{"compound": "intermetallic La2PtGa(100) surface", "space_group": "No. 11", "system": "17.1 Å thin film", "method": "r2SCAN", "calculated band gap [eV]": 0.00}
{"compound": "lanthanum nickel copper silicide (LaNiCuSi2)", "space_group": "No. 129", "system": "(100) surface plane, 4.1 Å thin film", "method": "optPBE-vdW", "calculated band gap [eV]": 0.00}
{"compound": "TeSe2", "space_group": "No. 5", "system": "2D form, 1-layer slab", "method": "HSE06+D3", "calculated band gap [eV]": 2.59}
{"compound": "intermetallic BaBi3(111) surface", "space_group": "No. 221", "system": "11.7 Å thin film", "method": "r2SCAN+rVV10", "calculated band gap [eV]": 0.00}
{"compound": "CaCu3Ge4O12", "space_group": "Im-3", "method": "r2SCAN+rVV10", "calculated band gap [eV]": 1.89}
{"compound": "rubidium potassium tin antimonide (RbK2SnSb3)", "space_group": "No. 8", "system": "(010) surface plane, 4.3 Å thin film", "method": "HISS+SOC", "calculated band gap [eV]": 0.59}
{"compound": "intermetallic ScHfIrCu(110) surface", "space_group": "No. 216", "system": "11.4 Å thin film", "method": "HSE06", "calculated band gap [eV]": 0.00}
{"compound": "Ca2Ni", "space_group": "Pnma", "system": "(010) surface, 9.9 Å film", "method": "HSE12s", "calculated band gap [eV]": 0.00}
{"compound": "lithium scandium palladium germanide (LiScPdGe)", "space_group": "No. 216", "system": "(110) surface plane, 8.8 Å thin film", "method": "TPSS", "calculated band gap [eV]": 0.00}
{"compound": "intermetallic TiNi3Zn2(10-10) surface", "space_group": "No. 164", "system": "7.1 Å thin film", "method": "PBEsol", "calculated band gap [eV]": 0.00}
{"compound": "GaAgS2O8", "space_group": "No. 12", "method": "DD-RSH-CAM", "calculated band gap [eV]": 7.63}
{"compound": "TaWMo2P4", "space_group": "P3m1", "system": "(11-20) surface, 4.8 Å film", "method": "vdW-DF3-opt1", "calculated band gap [eV]": 0.00}
{"compound": "La6NSe3S2(010) surface", "space_group": "No. 12", "system": "6.1 Å thin film", "method": "r2SCAN+D4+SOC", "calculated band gap [eV]": 0.00}
{"compound": "CdPb2Se2Te", "space_group": "No. 164", "method": "WC", "calculated band gap [eV]": 0.39}
{"compound": "intermetallic Ta3Nb4", "space_group": "No. 139", "method": "HSE12s", "calculated band gap [eV]": 0.00}
{"compound": "intermetallic Ba5Mg4Ga", "system": "(110)-oriented slab, ~9 Å thick ({110} of the parent cubic lattice), outermost Ga replaced by Al", "method": "HSE06", "calculated band gap [eV]": 0.00}
{"compound": "intermetallic HfTa5Mo4(101) surface", "space_group": "No. 123", "system": "12.6 Å thin film", "method": "HISS", "calculated band gap [eV]": 0.00}
{"compound": "SrAu2SiSe4", "space_group": "I222", "system": "(100) surface, 9.8 Å film", "method": "HSE06", "calculated band gap [eV]": 2.58}
{"compound": "lanthanum yttrium phosphide (LaY4P5)", "space_group": "No. 71", "system": "(010) surface plane, 11.4 Å thin film", "method": "r2SCAN+SOC", "calculated band gap [eV]": 0.00}
{"compound": "cadmium zinc sulfide (CdZnS2)", "space_group": "No. 31", "system": "(100) surface plane, 5.9 Å thin film", "method": "HSE06", "calculated band gap [eV]": 3.29}
{"compound": "beryllium zinc telluride (BeZn3Te4)", "space_group": "No. 121", "method": "HSE06", "calculated band gap [eV]": 2.67}
{"compound": "Pb4GeTe5", "space_group": "R-3m", "method": "HSE06", "calculated band gap [eV]": 1.03}
{"compound": "RuBa2O2Se2(010) surface", "space_group": "No. 12", "system": "8.0 Å thin film", "method": "HSE12s", "calculated band gap [eV]": 0.96}
{"compound": "tantalum nickel telluride (TaNi2Te3)", "space_group": "No. 11", "system": "2D form, 1-layer slab", "method": "HISS", "calculated band gap [eV]": 0.00}